Computed values

CoNi3Ag2Sn2 (space group #6) / PBE / density of states within about 0.2 eV of the Fermi level: 0.793 states/eV per atom / spin polarisation near the Fermi level: -35.85 % / largest spin moment on one atom: 1.383 μB
FePtPdNi (space group #25), +1.2% biaxial strain in the (001) plane / PBE / lattice constant a: 3.802 Å / lattice constant b: 3.856 Å / lattice constant c: 11.27 Å / density: 12.55 g/cm³ / mean distance to the nearest neighbour: 2.639 Å / shortest distance from Ni to its first shell of neighbours: 2.568 Å
HfTiNb2O8 (space group #21) / r2SCAN (remark: doubtful: it includes the strain energy of another functional's geometry) / energy of formation: -3.10 eV per atom
Zr3TiO8 (space group #25) / PBEsol / hole mass (harmonic mean over directions): 1.580 m_e
Hf2ZrCP (space group R3m) / PET-MAD-S 1.6 (machine-learned potential) / elastic constant C44: 70.71 GPa / Poisson's ratio (Hill average): 0.240 / longitudinal speed of sound in a polycrystal: 5.062 km/s / transverse speed of sound in a polycrystal: 2.962 km/s / elastic Debye temperature: 377.9 K
Ga2S2Te (space group #109), +1.6% biaxial strain in the (001) plane / PBEsol / lattice constant a: 7.169 Å / lattice constant c: 10.01 Å / density: 4.276 g/cm³ / mean distance to the nearest neighbour: 2.349 Å / shortest distance from S to its first shell of neighbours: 2.293 Å / longest distance from S to its first shell of neighbours: 2.348 Å
Li2AgCl3 (space group Immm) / PBEsol / lowest optical phonon at the zone centre (negative if imaginary): 44.77 cm⁻¹ / mean electronic relative permittivity: 3.745 / long-wavelength refractive index (mean over directions): 1.935
Ba2BiSbO6 (space group C2/m) / r2SCAN / density: 7.405 g/cm³ / mean distance to the nearest neighbour: 2.180 Å / lattice constant a: 10.47 Å / lattice constant b: 6.042 Å / lattice constant c: 6.096 Å / β of the conventional cell: 125.3 °
CaZn5O6 (space group #157) / PBE / energy of formation: -1.67 eV per atom
Na2CaCrF7 (space group Ima2) / PBE+U / net moment: 0.27 μB per atom
Co2ZrSi2 (space group I4/mmm), -2.25% uniaxial strain along [110] / LDA / volume: 12.6 Å³ per atom
Sn3ZnO4 (space group #12) / rev-vdW-DF2 / density: 5.881 g/cm³ / mean distance to the nearest neighbour: 2.201 Å / lattice constant a: 6.464 Å / lattice constant b: 3.638 Å / lattice constant c: 23.32 Å / β of the conventional cell: 91.19 °